Calculated properties

Formula & Symmetry & System & Theory & Remark & Result & lab value \\
\hline
M-type gadolinium tantalate & #15 & substitutional Bi on the Ta site (Bi$_\text{Ta}$), 1 out of 4 & hybrid DFT (HSE06) & - & theoretical widest gap in the density of states around E$_F$ 3.431 eV; theoretical HOMO-LUMO gap 3.431 eV; M$_{tot}$ per cell 28 μ_B; maximum site-projected spin moment 6.844 μ_B & - \\
cubic MgZrRhIn intermetallic & #216 & substitutional Hf on the Zr site (Hf$_\text{Zr}$), 1 out of 16 & DFT (PBEsol) & - & theoretical widest gap in the density of states around E$_F$ 0.465 eV; theoretical HOMO-LUMO gap 0.465 eV & - \\
tetragonal zircon bismuth vanadate & - & substitutional Ag on the vanadium site (Ag$_\text{V}$), 1 out of 6 & DD-r2SCANH & - & theoretical widest gap in the density of states around E$_F$ 1.592 eV; theoretical HOMO-LUMO gap 0.000 eV; maximum site-projected spin moment 0.564 μ_B & - \\
orthorhombic STe & #19 & - & HSE06+D3(BJ) & - & theoretical widest gap in the density of states around E$_F$ 1.509 eV; theoretical HOMO-LUMO gap 1.509 eV & - \\
Cu2CdGeSe4 & Pmn21 & Br substituting for Se (site 3 of 3), 1 in 16 & hybrid DFT (HSE06) & - & theoretical widest gap in the density of states around E$_F$ 0.293 eV; theoretical HOMO-LUMO gap 0.288 eV; M$_{tot}$ per cell 1 μ_B; maximum site-projected spin moment 0.205 μ_B & undoped Cu2CdGeSe4 (wurtz-stannite, Pmn21): band gap = 1.2 eV (300 K, direct) \\
rhombohedral HgS$_2$SeZn$_2$ & #160 & - & hybrid DFT (HSE06) & - & theoretical widest gap in the density of states around E$_F$ 1.001 eV; theoretical HOMO-LUMO gap 1.001 eV & - \\
trigonal SeTe$_7$Zn$_8$ & #156 & - & DD-RSH-CAM & - & theoretical widest gap in the density of states around E$_F$ 2.021 eV; theoretical HOMO-LUMO gap 2.021 eV & - \\
orthorhombic InGaSb$_2$ (indium gallium antimonide) & #26 & - & HSEsol & - & theoretical widest gap in the density of states around E$_F$ 0.349 eV; theoretical HOMO-LUMO gap 0.349 eV & Ga0.5In0.5Sb (alloy, F-43m): band gap = 0.34 eV \\
orthorhombic CrMnO$_8$Sb$_2$ & #65 & neutral He at an interstitial site (He$_\text{i}$), periodic cell with 24 atoms & M11 & not the ground state & theoretical widest gap in the density of states around E$_F$ 8.206 eV; theoretical HOMO-LUMO gap 8.206 eV; M$_{tot}$ per cell 14 μ_B; maximum site-projected spin moment 4.130 μ_B & - \\
rhombohedral Mg$_3$S$_2$Se$_5$Zn$_4$ & #160 & - & hybrid DFT (HSE06) & - & theoretical widest gap in the density of states around E$_F$ 2.679 eV; theoretical HOMO-LUMO gap 2.679 eV & - \\
orthorhombic VAl$_4$O$_7$ (vanadium aluminum oxide) & #63 & - & DFT (r2SCAN) & - & theoretical widest gap in the density of states around E$_F$ 0.807 eV; theoretical HOMO-LUMO gap 0.807 eV & - \\
trigonal S$_5$Se$_3$Sn$_3$Zr & #156 & substitutional N on the S site (N$_\text{S}$) (site 3 of 5), 1 out of 15 & optB86b-vdW & - & theoretical widest gap in the density of states around E$_F$ 0.590 eV; theoretical HOMO-LUMO gap 0.000 eV & - \\
orthorhombic In$_3$Ga$_2$Al$_3$As$_8$ (indium gallium aluminum arsenide) & #16 & neutral In vacancy (V$_\text{In}$) (site 2 of 3), periodic cell with 32 atoms & hybrid DFT (HSE06) & - & theoretical widest gap in the density of states around E$_F$ 1.018 eV; theoretical HOMO-LUMO gap 0.000 eV & - \\
stannite Cu$_2$SiTe$_4$Zn & - & - & TPSSh & - & theoretical widest gap in the density of states around E$_F$ 0.904 eV; theoretical HOMO-LUMO gap 0.904 eV & band gap = 1.47 eV (tetragonal) \\
monoclinic LiBa$_2$ReN$_4$ (lithium barium rhenium nitride) & #11 & substitutional W on the Re site (W$_\text{Re}$), 1 out of 4 & hybrid DFT (HSE06) & - & theoretical widest gap in the density of states around E$_F$ 1.518 eV; theoretical HOMO-LUMO gap 1.235 eV; M$_{tot}$ per cell 1 μ_B; maximum site-projected spin moment 0.550 μ_B & - \\
tetragonal AsCl$_5$Fr$_2$ & #107 & - & hybrid DFT (HSE06) & - & theoretical widest gap in the density of states around E$_F$ 4.209 eV; theoretical HOMO-LUMO gap 4.209 eV & - \\
orthorhombic As$_3$In$_7$P$_3$Sb & #44 & - & hybrid DFT (HSE06) & - & theoretical widest gap in the density of states around E$_F$ 0.483 eV; theoretical HOMO-LUMO gap 0.483 eV & - \\
GeSe & - & Al substituting for Ge in a sheet, 6.25% Al & hybrid DFT (HSE06) & - & theoretical widest gap in the density of states around E$_F$ 1.780 eV; theoretical HOMO-LUMO gap 1.780 eV; M$_{tot}$ per cell 1 μ_B; maximum site-projected spin moment 0.174 μ_B & - \\
rhombohedral KNa$_2$YI$_6$ (potassium sodium yttrium iodide) & #146 & neutral Na vacancy (V$_\text{Na}$) (site 2 of 2), periodic cell with 30 atoms & DFT (r2SCAN) & - & theoretical widest gap in the density of states around E$_F$ 3.721 eV; theoretical HOMO-LUMO gap 0.000 eV & - \\
CaSb2S4 & P1 & neutral S interstitial, 28-atom cell & GW (G0W0@PBEsol) & - & theoretical widest gap in the density of states around E$_F$ 1.626 eV; theoretical HOMO-LUMO gap 1.626 eV & - \\
cubic double perovskite strontium aluminum tantalate & - & substitutional S on the O site (S$_\text{O}$), doped with 16.7% sulfur & DFT (r2SCAN) & - & theoretical widest gap in the density of states around E$_F$ 3.996 eV; theoretical HOMO-LUMO gap 3.996 eV & - \\
Sn3Ge2Si7 & P3m1 & Pb substituting for Sn (site 3 of 3), 1 in 9 & hybrid DFT (HSE06) & - & theoretical widest gap in the density of states around E$_F$ 0.620 eV; theoretical HOMO-LUMO gap 0.620 eV & - \\
orthorhombic germanium monosulfide & - & substitutional Nb on the Ge site (Nb$_\text{Ge}$), 1 out of 16 & hybrid DFT (HSE06) & - & theoretical widest gap in the density of states around E$_F$ 0.928 eV; theoretical HOMO-LUMO gap 0.928 eV; M$_{tot}$ per cell 3 μ_B; maximum site-projected spin moment 1.745 μ_B & undoped GeS (Pnma): band gap = 1.6 eV \\
magnesium metasilicate post-perovskite & - & substitutional As on the Mg site (As$_\text{Mg}$), 1 out of 6 & hybrid DFT (HSE06) & - & theoretical widest gap in the density of states around E$_F$ 3.397 eV; theoretical HOMO-LUMO gap 2.138 eV; M$_{tot}$ per cell 1 μ_B; maximum site-projected spin moment 0.267 μ_B & undoped MgSiO3 (enstatite, Pbca): band gap = 8.8 eV (300 K, normal-incidence specular reflectance) \\
LuCd8S9 & R3m & far pair & DFT (PBEsol) & - & theoretical widest gap in the density of states around E$_F$ 1.300 eV; theoretical HOMO-LUMO gap 0.000 eV & - \\
monoclinic AlB$_4$Ga$_3$N$_8$ & #8 & - & hybrid DFT (HSE06) & - & theoretical widest gap in the density of states around E$_F$ 3.534 eV; theoretical HOMO-LUMO gap 3.534 eV & - \\
InGaAl3Sb5 & P1, #1 & - & hybrid DFT (HSE06) & - & theoretical widest gap in the density of states around E$_F$ 1.359 eV; theoretical HOMO-LUMO gap 1.359 eV & - \\
monoclinic Mg$_3$Cd$_2$Zn$_3$O$_8$ (magnesium cadmium zinc oxide) & #8 & substitutional Cl on the O site (Cl$_\text{O}$) (site 4 of 8), 1 out of 16 & hybrid DFT (HSE06) & - & theoretical widest gap in the density of states around E$_F$ 1.655 eV; theoretical HOMO-LUMO gap 0.000 eV & - \\
monoclinic InGa$_5$P$_6$ (indium gallium phosphide) & #6 & - & hybrid DFT (HSE06) & - & theoretical widest gap in the density of states around E$_F$ 2.196 eV; theoretical HOMO-LUMO gap 2.196 eV & - \\
monoclinic CdMgSSe & #6 & - & hybrid DFT (HSE06) & - & theoretical widest gap in the density of states around E$_F$ 2.519 eV; theoretical HOMO-LUMO gap 2.519 eV & - \\
CsNaTiO3 & Cmcm & Br substituting for O (6-fold site), 1 in 24 & DFT (r2SCAN) & - & theoretical widest gap in the density of states around E$_F$ 2.875 eV; theoretical HOMO-LUMO gap 1.031 eV & - \\
trigonal LaAgCdP$_2$ (lanthanum silver cadmium phosphide) & #156 & substitutional Ni on the Ag site (Ni$_\text{Ag}$), 1 out of 9 & DD-r2SCANH & doubtful & theoretical widest gap in the density of states around E$_F$ 0.629 eV; theoretical HOMO-LUMO gap 0.629 eV & - \\